- Na5MnO4 (Pmn21), (100) surface, ending in NaMnO2 over Na and, on the other side, ending in Na over Na and O: r²SCAN+U γ_avg 0.78 J/m², unoccupied surface-state position below the conduction band edge 0.35 eV, isotropic part of the mean tensile surface stress 0.0 N/m
- triclinic Lu2Ge2O7 (P-1), H at an interstitial site: DD-RSH-CAM (+/-) thermodynamic transition level above the valence band edge 5.10 eV, (+/-) thermodynamic transition level below the conduction band edge 1.81 eV